Calculated properties

Compound, System, Method, Remark, "avg. Mo Born effective charge (BEC, aa component) [e]", ⟨Z*bb⟩ of Mo [e], Born effective charge along c averaged over all Mo ions [e], "avg. O Born effective charge (BEC, aa component) [e]", ⟨Z*bb⟩ of O [e], Born effective charge along c averaged over all O ions [e]
rutile-type TiO2 with 2 Ga and 1 Mo substituted on the Ti sublattice per 16-formula-unit cell, "lowest arrangement found, stress-free, space group Cm, the ideal rutile cell's axes a ≤ b", PBEsol on r²SCAN+rVV10 geometries, not checked against measurements, 8.17, 8.17, 8.47, -2.92, -2.92, -3.53